* Ba2La4SO7 (#160): DFT-PBEsol elastic Debye temperature 219.5 K
* Hf2MnAu (P4/mmm): HSE12s elastic Debye temperature 292.4 K
* Rh-Ga-Al-Sn compound Rh4GaAlSn2 (#47): HSE12s elastic Debye temperature 344.3 K
* CdHg2BeTe4 (I-4): DFT-PBEsol elastic Debye temperature 172.5 K
* cobalt nickel germanide (Co2NiGe3) (#12): DFT-PBEsol elastic Debye temperature 318.2 K
* zinc phosphide (ZnP2) (#33): HSEsol+SOC elastic Debye temperature 445.8 K [lab value: ZnP2 (α, P41212): Debye temperature 465 K]
* SiWO5 (#15): DFT-PBEsol elastic Debye temperature 442.2 K
* Ga6Sb3SeS2 (#12): PET-OMAD-S (machine-learned potential) elastic Debye temperature 198.2 K
* cadmium niobium sulfide (Cd2Nb2S7) (#12): PET-OMat-S (machine-learned potential) elastic Debye temperature 190.3 K
* Cu-Pt-Sn compound CuPtSn8 (#21): PET-MAD-S 1.6 (machine-learned potential) elastic Debye temperature 179.5 K
* ScInN2 (R-3m): DFT-PBEsol elastic Debye temperature 594.5 K
* Ag2Ge4Sb5As (#8): DFT-PBEsol elastic Debye temperature 199.8 K
* Ag-Pd-Ga compound AgPdGa (#187): DFT-PBEsol elastic Debye temperature 274.5 K
* KScS2 (P-3m1): DFT-PBEsol elastic Debye temperature 394.1 K
* Mo-Sn-Pt compound Mo6SnPt (#200): optB88-vdW elastic Debye temperature 363.5 K
* KLaSi2O6 (Fm-3m): LC-ωPBE elastic Debye temperature 838.1 K